Computed values

O6 Ta3 Ti1(21-34) (R-3, rhombohedral), outermost layer TiO2 (out of O6 Ta3 Ti1), subsurface TaO2 (out of O6 Ta3 Ti1), TiTa2O4 (out of O6 Ta3 Ti1), Ta3O4 (out of O6 Ta3 Ti1) and O6 Ta3 Ti1, from the bulk band edges by r²SCAN+U -> electron affinity 3.15 eV
In1 P1, tantalum diffusing interstitially, charge state +4, unpaired electrons: 1 by r²SCAN -> ΔEm for three-dimensional migration 1.88 eV
Mo3 O12 Y2(001) (Pba2, orthorhombic), outermost layer O, subsurface Mo and 2 O, from the bulk band edges by r²SCAN -> electron affinity 5.09 eV
Al1 Ga1 P2 (R3m, rhombohedral), substitutional silicon impurity at the aluminum site, at the defect's most favorable μ limit by r²SCAN with HSE06 band edges -> formation energy (EF = Eg/2) 0.04 eV